crystal & space group & case & theory & remark & result \\
\hline
Sr$_{2}$CaP$_{4}$ & #43 & (010) slab, 4.3 Å film & SCAN & - & electron affinity (EA) 1.63 eV \\
Zr3In & P63/mmc & (0001) surface, 10.3 Å film & DFT (PBEsol) & - & surface energy σ 1.71 J/m^2 \\
γ-trititanium pentaoxide & - & vanadium incorporated on the titanium sublattice (site 2 of 2), 1 in 12 & r2SCAN meta-GGA & - & density of states N(E) averaged over approximately E$_{F}$ ± 0.4 eV 0.430 states/eV per atom; DOS spin polarization near E$_{F}$ 41.68 %; total magnetization of the cell 0.997 μB; maximum spin magnetic moment on a single atom 1.950 μB \\
CrAsSe & #198 & - & HSE12 & - & maximum spin magnetic moment on a single atom 3.169 μB \\
Cd$_{2}$Hg$_{5}$Te$_{7}$ & #119 & - & r2SCAN meta-GGA & - & computed occupied-unoccupied gap 0.000 eV \\
Rh$_{3}$Pd & #139 & neutral missing palladium atom, 32-atom cell & r2SCAN meta-GGA & - & mean outward NN displacement Δr around the defect -0.051 Å; displacement d$_{max}$ of the most displaced host atom 0.053 Å \\
Ba$_{3}$SrTa$_{2}$O$_{9}$ & #164 & nickel incorporated on the tantalum sublattice, 1 in 4 & optPBE-vdW & doubtful: it includes the strain energy of another functional's geometry & ΔE$_{sub}$ 9.91 eV \\
NbW$_{3}$Se$_{6}$Te$_{2}$ & #156 & neutral tungsten antisite on the tellurium site (site 2 of 2), 36-atom cell & rVV10 & - & density of states N(E) averaged over approximately E$_{F}$ ± 0.4 eV 0.335 states/eV per atom \\
Sn4P7N & R3 & - & DFT (PBEsol) & - & density of states N(E) averaged over approximately E$_{F}$ ± 0.4 eV 0.257 states/eV per atom \\
Ni$_{2}$InBi$_{3}$ & #132 & - & DFT (PBEsol) & - & θ$_{D}$ from elastic constants 172.1 K \\
Hf$_{3}$Pd$_{2}$NiGaAl$_{2}$ & - & slab cut parallel to the (010) plane, about 12 Å thick ({10-10} on the underlying hexagonal axes) & MGGAC & - & workfunction 4.21 eV \\
α-Ga$_{4}$GeO$_{8}$ & - & - & HSE06 hybrid DFT & - & computed maximum gap around the Fermi energy 4.253 eV; computed occupied-unoccupied gap 4.253 eV \\